According to r²SCAN ΔSCF on HSE06 geometries, an O atom (bonded to 1 H at 0.98 Å and 1 Si at 1.64 Å with an angle of 112°; bonded to the added H; 1.5 Å into the amorphous SiO2 from the interface) at an O vacancy with added H (charge -1; 0.8 Å into the amorphous SiO2 from the interface) in a stack of 4H-SiC(11-20)/SiO2 interface structure (remark: atoms' shifts narrowly missed their lab check; one small model of the interface; its carriers may lie in a trap of the stack's own; the passivant doesn't stay bonded at the defect) has a core-level O 1s binding-energy shift (relative to the same atom without the defect) of -1.36 eV. According to r²SCAN ΔSCF on HSE06 geometries, an O atom (bonded to 2 Si at 1.61 to 1.63 Å with an angle of 151°; 3.6 Å from the defect's centre; 5.4 Å into the amorphous SiO2 from the interface) at interstitial H (charge +1; 3.3 Å into the amorphous SiO2 from the interface) in a stack of amorphous SiO2 capped with amorphous Al2O3 (remark: atoms' shifts narrowly missed their lab check; one small model of the interface; includes this model's interface dipole) has a core-level O 1s binding-energy shift (relative to the mean line inside the amorphous Al2O3 without the defect) of 1.24 eV. At the r²SCAN ΔSCF level, an O atom (neighbours Ga at 1.96 Å (which has 4 O), Ga at 1.98 Å (4 O), Zn at 1.98 Å (4 O), Zn at 2.24 Å (4 O); 2.81 Å from the defect) at an O vacancy (charge +2; the missing O was bonded to 2 Ga and 2 Zn; nearest metals Zn at 2.1 Å, Ga at 2.5 Å, Zn at 2.5 Å, Ga at 3.3 Å and Ga at 3.3 Å) in amorphous mixed oxide of indium, gallium and zinc in the atomic proportions 1:3:6 (remark: not checked against measurements; a learned potential made the glass; includes a lasting rearrangement of the glass; without the cell's charged background, about 0.2 eV higher per unit of positive charge) shows a core-level O 1s binding-energy shift (relative to its element's mean in the defect-free film) of 0.80 eV. According to PBEsol ΔSCF on r²SCAN+rVV10 geometries, an O atom (in C4H12NO3Si; bonded to H and O; accepting an H bond from O, donating an H bond to O) of the adsorbed product of the step O-SiH2(NHtBu)* + O3 → O-SiH(NHtBu)(OOOH)* (earlier: SiH2(NHtBu)2 binds at O-H and loses NHtBu as tBuNH2) on α-cristobalite SiO2(101) surface with 4.9 single silanol groups per nm² (areal coverage of 0.61 per square nanometer) (remark: not checked against measurements; the product may have lower forms; less sure, as electrons probably drifted into a level that the hole pulls down) has a core-level O 1s binding-energy shift (relative to O bonded to O in gaseous O3) of -2.35 eV. According to PBEsol ΔSCF on HSE06 geometries, an O atom (bonded to 2 Si at 1.60 to 1.73 Å with an angle of 137°; 3.7 Å from the defect's centre; 0.2 Å into the amorphous SiO2 from the interface) at a regular Si-Si bond with added H (charge -1; 0.3 Å into the amorphous SiO2 from the interface) in a stack of SiO2/Si(001) interface (remark: atoms' shifts narrowly missed their lab check; one small model of the interface; the passivant doesn't stay bonded at the defect) has a core-level O 1s binding-energy shift (relative to the same atom without the defect) of -1.13 eV, an initial-state part of the O 1s shift (relative to the same atom without the defect) of -0.90 eV and a final-state (screening) part of the O 1s shift (relative to the same atom without the defect) of -0.23 eV. At the PBEsol ΔSCF on r²SCAN+rVV10 geometries level, an O atom (bonded to C and Ti, and to Al of the surface; O-C 1.45 Å, O-Ti 1.95 Å, O-surface Al 1.84 Å) of intact adsorbed Ti(OiPr)4 on amorphous Al2O3 with 7.2 OH per nm² (coverage 0.45 per nm²) (remark: not checked against measurements; one small patch, and a learned potential made the glass; the surface is metastable, as it has a lower form; a bond of the surface opens) shows a core-level O 1s binding-energy shift (relative to O bonded to C and Ti in gaseous Ti(OiPr)4) of 1.02 eV. According to PBEsol ΔSCF on HSE06+D3(BJ) geometries, an O atom (bonded to 4 Hf at 2.08 to 2.41 Å; 4.6 Å from the defect's centre; 5.2 Å into the amorphous HfO2 from the other interface) at an O vacancy (charge +2; 4.2 Å into the amorphous HfO2 from the interface) in a stack of amorphous HfO2 on single-layer WS2 (remark: atoms' shifts narrowly missed their lab check; one small model of the interface) has a core-level O 1s binding-energy shift (relative to the mean line inside the amorphous HfO2 without the defect) of 0.71 eV, an initial-state part of the O 1s shift (relative to the mean line inside the amorphous HfO2 without the defect) of 0.80 eV and a final-state (screening) part of the O 1s shift (relative to the mean line inside the amorphous HfO2 without the defect) of -0.09 eV. At the r²SCAN ΔSCF on HSE06 geometries level, an O atom (bonded to 1 Zn at 1.98 Å and 2 In at 2.01 to 2.03 Å; 3.0 Å from the defect's centre; 1.0 Å into the amorphous InGaZnO4 from the interface) at an O vacancy (charge 0; 2.2 Å into the amorphous InGaZnO4 from the interface) in a stack of amorphous InGaZnO4 capped with amorphous SiO2 (remark: atoms' shifts narrowly missed their lab check; one small model of the interface) shows a core-level O 1s binding-energy shift (relative to the same atom without the defect) of 0.04 eV.